Simulation summary

Calculations on the reaction Ni(tmeda)* → Ni* + tmeda* on Si-terminated NiSi2(111) precovered with 15.6 Ni per nm² (1.15 nm² cell, tmeda: tetramethylethylenediamine) with harmonic transition-state theory on optB88-vdW//rev-vdW-DF2 (remark: the same calculation in rev-vdW-DF2 missed its lab check on clean surfaces' barriers; the barrier may be too high, as the path starts above the reactants' lowest state; the saddle has no imaginary mode on a rigid slab; the program warned about an electronic state) yield a log₁₀ of the forward rate constant k$_{f}$ (s⁻¹) at 200 °C of 4.5, a log₁₀ of the forward rate constant k$_{f}$ (s⁻¹) at 300 °C of 5.7, a log₁₀ of the forward rate constant k$_{f}$ (s⁻¹) at 400 °C of 6.6 and a log10(k$_{rev}$/s⁻¹) at 300 °C, per site at unit coverages of 6.2.

Calculations on a Si atom (in H2ISi; bonded to 2 H and I, and to F of the surface) of reacted SiH2I2 (split into FH2ISi (with F from the slab, with no bond to the surface) and I (on Si)) on 2×1-reconstructed Si(100) slab with both atoms of every dimer singly F-terminated (surface coverage 0.85 nm⁻²) with r2SCAN ΔSCF on r2SCAN+rVV10 geometries (remark: its lab check passed, but had no case like this; other products may be lower) yield a Si 2p3/2 BE (vs. E$_{vac}$ of the adsorbate-free surface, one-point calibration to experiment) of 107.94 eV, a silicon 2p3/2 core-electron binding energy shift (ΔCEBE) from the same level in the substrate of 2.40 eV, an initial-state contribution to the Si 2p3/2 core-level shift relative to the substrate peak of 0.48 eV and a final-state relaxation term in BE(Si 2p3/2) − BE(substrate Si 2p3/2) of 1.92 eV.

Calculations on the band of the torsion of OH bonded to Si (one mode per cell) at the reacting site before the step O-HfCl3* + iPrOH → O-HfCl2(OiPr)* + HCl (earlier: HfCl4 binds at O-H and loses Cl as HCl) on α-cristobalite SiO2(101) with 4.9 single silanols per nm² (1.6 nm² cell) with r2SCAN+rVV10 (remark: not checked against measurements) yield an IR band intensity per simulation cell (electric field along the surface normal) of 3.4 km/mol.

With rev-vdW-DF2, we obtain for TaHCp2 adsorbed on N-terminated ε-TaN(10-11) (remark: an adsorbate's ring lies on the surface, and has nearly left its metal; some starts fell apart, so it may be short-lived) a maximum Ta–H bond distance in the adsorbate of 2.02 Å.

Calculations on SiCl$_{4}$(ads) → SiCl$_{3}$(ads) + Cl(ads) on Si-terminated RhSi(011), MnP structure with axes b < a < c, at an F precoverage of 10.1 nm⁻² (slab cell with a surface area of 1.58 nm²) with r2SCAN+rVV10//rev-vdW-DF2 (remark: the same calculation in rev-vdW-DF2 missed its lab check on clean surfaces' barriers; the surface itself rearranges; the layer rearranges into a lower form than its reference; the layer has a lower arrangement that the search missed; the saddle has no imaginary mode on a rigid slab; counts from the reactant's rearranged layer; the top may be too high, as its layer is in a higher form than the reactant's; may include a further rebuilding of the surface; the saddle is mainly another motion than the bond's breaking) yield an activation energy (E$_{a}$) relative to the adsorbed reactant state of 2.27 eV.

With r2SCAN+rVV10, we obtain for WF$_{6}$ on Ge(111) terminated by one Cl atom per surface Ge atom (molecular adsorption, coverage 0.80 nm⁻²) a sum of the net atomic Bader charges over the adsorbate of -0.02 e and a vacuum level shift ΔE$_{vac}$ due to adsorption of 0.02 eV.

With rev-vdW-DF2//r2SCAN+rVV10, we obtain for the removal of one surface atom as NbI5(g) on Nb(110) slab, initially bare, with I surface coverage of 9.8 atoms per square nanometre (0.92 nm² slab cell) (remark: not checked against measurements; a rebuilt layer, which a real surface needn't reach; an upper bound) a removal energy at the easiest site found, with any ligands taken from the surface of 4.09 eV.

Calculations on polar orthorhombic HfO$_{2}$ with Sn substituting for 6.25% of the cations (ε$_{biax}$ = 0%, (001) film, one Hf$_{30}$Sn$_{2}$O$_{64}$ SQS, monodomain, axes: 1 long, 3 along P (P = 0 in fluorite)) with r2SCAN+rVV10 (remark: not checked against measurements) yield a C11 of 380 GPa, a C22 of 413 GPa, a C33 of 401 GPa, a C23 of 130 GPa, a C13 of 104 GPa and a C12 of 147 GPa.

Calculations on the cleavage of the Ti–O bond of the titanium silicate cluster model Ti(OSiH$_{3}$)$_{2}$(OH)-OSiH$_{3}$ by HF$_{2}$⁻ in water (3 additional explicit waters, etchant concentration 1 mol/L, via initial coordination of the entering group to the metal) with LC-ωPBE-D3(BJ)/SMD//B3LYP-D4 (remark: this method missed its lab check; includes the metal's uptake of water; the metal may hold too few waters; forms with a further bridge, which can be much lower, were left out) yield a ΔG of INT3 vs. separated reactants (bond intact, new ligand other than H2O on the metal, 25 °C) of -16.2 kJ/mol and a Gibbs free energy of the product complex relative to the separated reactants at 25 °C of -20.3 kJ/mol.

Calculations on the reaction Ni(acac)2* + H* → Ni(acac)* + Hacac* on Ni/Si-terminated NiSi(010) (axes b < a < c) (Hacac: acetylacetone (enol), acac: acetylacetonate) with optB88-vdW//rev-vdW-DF2 (remark: this method puts whole depositions too far uphill) yield a ΔE$_{rxn}$ (species adsorbed separately) of -0.29 eV.

Calculations on a Ga atom (bonded to 4 O; 3.50 Å from the defect) at an O vacancy holding one H (charge -1; as H on metal; the missing O was bonded to 3 Ga; nearest metals Ga at 1.8 Å, Ga at 1.8 Å, Ga at 2.6 Å, Ga at 3.4 Å and Ga at 3.5 Å) in amorphous In-Ga-O with In:Ga = 1:5 with DFT-r2SCAN (remark: such values missed their lab check; a learned potential made the glass; metals trap two of the electrons, and in HSE06 such forms are almost never as stable as charge +1; includes a lasting rearrangement of the glass) yield a ⁷¹Ga QCC (C_Q) of 18.5 MHz and a η (EFG) of 0.17.

With ωB97M-V//ωB97X-D3(BJ), we obtain for the gas-phase dissociation Nb(tBu)Cl4⁺ (in loosely held pieces) → NbCl4 + tBu⁺ (remark: not checked against measurements) a ΔE$_{diss}$(0 K) of 0.38 eV.

With optB86b-vdW on r2SCAN geometries, we obtain for Ag diffusion via vacancies in OsAl (space group Pm$\bar{3}$m, cubic) (occupying the Al lattice site, associated with a missing Al atom) (remark: the same calculation in r2SCAN missed its lab check; an upper bound) an activation energy of diffusion at a fixed vacancy concentration of 2.42 eV.

With DFT-r2SCAN, we obtain for an O atom (bonded to 1 In and 2 Ga; 3.94 Å from the defect) at interstitial H (charge +1; as a hydroxyl; nearest metals Zn at 2.4 Å, Ga at 2.5 Å, Ga at 2.5 Å, In at 2.7 Å and In at 2.8 Å) in amorphous In-Ga-Zn oxide (In:Ga:Zn = 1:4:1) (remark: not checked against measurements; a learned potential made the glass; without the cell's charged background, about 0.2 eV higher per unit of positive charge; with the core hole its sign may differ) an initial-state O 1s core-level binding energy shift relative to the O average in the defect-free film of -0.31 eV and a change in the atom's initial-state O 1s binding energy on introducing the defect of 0.16 eV.

With HISS, we obtain for substitutional N on the Se site in 2H-tungsten(IV) selenide (space group P6$_{3}$/mmc, hexagonal) (total magnetic moment 1 μB for q = 0 and 0 μB for q = -1) (remark: such values missed their lab check) a classical (Franck-Condon) emission energy for radiative electron capture at charge 0 of 1.19 eV, a vertical photoionisation energy for electron release from charge state -1 of 1.25 eV, a vertical photoluminescence energy for hole capture at charge -1 of 0.28 eV and a vertical optical ionization energy, hole to the valence band, initial charge state 0 of 0.35 eV.

Calculations on B1 CaO with 2 substitutional Sr on the Ca sublattice per 16-formula-unit supercell (one quasi-random cell, stress-free, space group Fmmm) with HSE06 on r2SCAN+rVV10 geometries (remark: not checked against measurements) yield a calculated bandgap energy of 5.23 eV.